{"formula": "2H-tungsten diselenide", "sg": "P6₃/mmc", "case": "v_{Se} defect, in the growth regime where the defect forms most readily", "xc": "r2SCAN+rVV10 with HSE06 band edges", "defect formation energy at the valence band maximum (q = 0) [eV]": 2.16, "defect formation energy at the valence band maximum (q = -1) [eV]": 3.32, "defect formation energy at the valence band maximum (q = -2) [eV]": 5.01}
{"formula": "rhombohedral LaOF", "sg": "R-3m", "case": "Mg on La's site, in the growth that favours it most", "xc": "r2SCAN with HSE06 band edges", "remark": "further charges may be stable", "defect formation energy at the valence band maximum (q = 0) [eV]": 2.79, "defect formation energy at the valence band maximum (q = -1) [eV]": 4.04}